First-principles data

Calculations on AB-type thermal ALD of Ru on Ru(0001) (A = Ru(EtCp)2, B = O₂) (doses: 10 Pa for 2 s then 100 Pa for 10 s, with 5 s purges) with a mean-field microkinetic model on optB88-vdW//rev-vdW-DF2 (worse than guessing on published processes) (remark: this model missed its lab check; the model has no sink for the precursor's carbon, so any that stays limits growth; no sign that the precursor is stable) yield an atomic layer deposition window, upper temperature (scanned 50–400 °C) of 400 °C.
Calculations on thermal ALD of Ir on Ir(211) from Ir(MeCp)(cod), then O2, then H2 (doses: 10 Pa for 2 s then 100 Pa for 10 s then 100 Pa for 10 s, with 5 s purges, cod: 1,5-cyclooctadiene) with a mean-field microkinetic model on optB88-vdW//rev-vdW-DF2 (worse than guessing on published processes) (remark: this model missed its lab check; every site acts as a step edge in the model; the precursor already loosens a ligand as it lands; the model has no sink for the precursor's carbon, so any that stays limits growth; no sign that the precursor is stable; near this end, the outcome rests on a by-product's vapour pressure, which is very unsure; near this end, etching may be this functional's error) yield an atomic layer deposition window, upper temperature (scanned 50–400 °C) of 375 °C.
Calculations on thermal ALD of Rh on Rh(111) from Rh(acac)3, then O2 (doses: 10 Pa for 2 s then 100 Pa for 10 s, with 5 s purges, acac: acetylacetonate) with a mean-field microkinetic model on rev-vdW-DF2 (worse than guessing on published processes) (remark: this model missed its lab check; the model has no sink for the precursor's carbon, so any that stays limits growth; no sign that the precursor is stable; rests on which adsorbates are assumed to crowd each other; the precursor may go on decomposing, so the real window may end far lower; the film may be impure) yield an atomic layer deposition window, upper temperature (scanned 50–400 °C) of 400 °C.
Calculations on the CpMo(CO)3H/O₃/H₂ thermal ALD process for Mo on Mo(110) (doses: 10 Pa for 2 s then 100 Pa for 10 s then 100 Pa for 10 s, with 5 s purges) with a mean-field microkinetic model on optB88-vdW//rev-vdW-DF2 (worse than guessing on published processes) (remark: this model missed its lab check; the model has no sink for the precursor's carbon, so any that stays limits growth; no sign that the precursor is stable; saturation is unsure, as dense layers rebuild the surface) yield an atomic layer deposition window, upper temperature (scanned 50–400 °C) of 400 °C.
With a mean-field microkinetic model on rev-vdW-DF2 (worse than guessing on published processes), we obtain for thermal ALD of Ni2Si on Ni-terminated δ-Ni2Si(100) (axes b < a < c) from Ni(iPr-dad)2, then Si2Cl6, then H2 (doses: 10 Pa for 2 s then 100 Pa for 10 s then 100 Pa for 10 s, with 5 s purges, iPr-dad: 1,4-diisopropyl-1,4-diazabutadiene) (remark: this model missed its lab check; growth from the precursor alone may be false; the model has no sink for the precursor's carbon, so any that stays limits growth; no sign that the precursor is stable; some by-products' volatility is assumed; rests on which adsorbates are assumed to crowd each other; the precursor may go on decomposing, so the real window may end far lower; the film may be impure) an atomic layer deposition window, upper temperature (scanned 50–400 °C) of 400 °C.
Calculations on ABC-type thermal ALD of CoSi on Co/Si-terminated CoSi(100) (A = Co(iPr-dad)2, B = SiCl₄, C = H₂) (doses: 10 Pa for 2 s then 100 Pa for 10 s then 100 Pa for 10 s, with 5 s purges, iPr-dad: 1,4-diisopropyl-1,4-diazabutadiene) with a mean-field microkinetic model on rev-vdW-DF2 (worse than guessing on published processes) (remark: this model missed its lab check; growth from the precursor alone may be false; the model has no sink for the precursor's carbon, so any that stays limits growth; no sign that the precursor is stable; rests on which adsorbates are assumed to crowd each other; the precursor may go on decomposing, so the real window may end far lower; the film may be impure) yield an atomic layer deposition window, upper temperature (scanned 50–400 °C) of 400 °C.
Calculations on thermal ALD of NiAl on Al/Ni-terminated NiAl(110) from Ni(CH2CHCH2)Cp, then AlI3, then H2 (doses: 10 Pa for 2 s then 100 Pa for 10 s then 100 Pa for 10 s, with 5 s purges) with a mean-field microkinetic model on optB88-vdW//rev-vdW-DF2 (worse than guessing on published processes) (remark: this model missed its lab check; the model has no sink for the precursor's carbon, so any that stays limits growth; no sign that the precursor is stable) yield an atomic layer deposition window, upper temperature (scanned 50–400 °C) of 400 °C.
With a mean-field microkinetic model on r2SCAN+rVV10//rev-vdW-DF2 (worse than guessing on published processes), we obtain for thermal ALD of PtSi on Si-terminated PtSi(011) (axes b < a < c) from PtF6, then SiH4 (doses: 10 Pa for 2 s then 100 Pa for 10 s, with 5 s purges) (remark: this model missed its lab check; some by-products' volatility is assumed; saturation is unsure, as dense layers rebuild the surface; a dose's limit may be the assumed depth at some temperatures) an atomic layer deposition window, upper temperature (scanned 50–400 °C) of 400 °C.
With a mean-field microkinetic model on optB88-vdW//rev-vdW-DF2 (worse than guessing on published processes), we obtain for the Rh(CH₂CHCH₂)₃/purge/SiH₄/purge sequence for thermal RhSi ALD on MnP-structured RhSi(011) with Si termination (cell axes b < a < c) (doses: 10 Pa for 2 s then 100 Pa for 10 s, with 5 s purges) (remark: this model missed its lab check; growth from the precursor alone may be false; the precursor already loosens a ligand as it lands; the model has no sink for the precursor's carbon, so any that stays limits growth; no sign that the precursor is stable) an atomic layer deposition window, upper temperature (scanned 50–400 °C) of 325 °C.
With a mean-field microkinetic model on rev-vdW-DF2 (worse than guessing on published processes), we obtain for plasma-free, thermal ALD of NiSi₂ on its own Si-terminated (111) face, dosing nickelocene before SiH₄ (doses: 10 Pa for 2 s then 100 Pa for 10 s, with 5 s purges) (remark: this model missed its lab check; growth from the precursor alone may be false; the model has no sink for the precursor's carbon, so any that stays limits growth; no sign that the precursor is stable; rests on which adsorbates are assumed to crowd each other; the precursor may go on decomposing, so the real window may end far lower; the film may be impure; a dose's limit may be the assumed depth at some temperatures) an atomic layer deposition window, upper temperature (scanned 50–400 °C) of 400 °C.
With a mean-field microkinetic model on r2SCAN+rVV10//rev-vdW-DF2 (worse than guessing on published processes), we obtain for thermal atomic layer deposition of IrAl on the Al/Ir-terminated IrAl(110) surface with Ir(acac)(CO)₂ followed by AlCl₃ and then H₂ (doses: 10 Pa for 2 s then 100 Pa for 10 s then 100 Pa for 10 s, with 5 s purges, acac: acetylacetonate) (remark: this model missed its lab check; growth from the precursor alone may be false; the model has no sink for the precursor's carbon, so any that stays limits growth; no sign that the precursor is stable) an atomic layer deposition window, upper temperature (scanned 50–400 °C) of 400 °C.
Calculations on thermally activated ALD of IrSi using IrCl(CO)₃/SiH₃N(CH₃)₂ cycles on IrSi(011) terminated by silicon (cell edges b < a < c) (doses: 10 Pa for 2 s then 100 Pa for 10 s, with 5 s purges) with a mean-field microkinetic model on RPBE//rev-vdW-DF2 (worse than guessing on published processes) (remark: this model missed its lab check; growth from the precursor alone may be false; the model has no sink for the precursor's carbon, so any that stays limits growth; no sign that the precursor is stable; some by-products' volatility is assumed; a dose's limit may be the assumed depth at some temperatures) yield an atomic layer deposition window, upper temperature (scanned 50–400 °C) of 400 °C.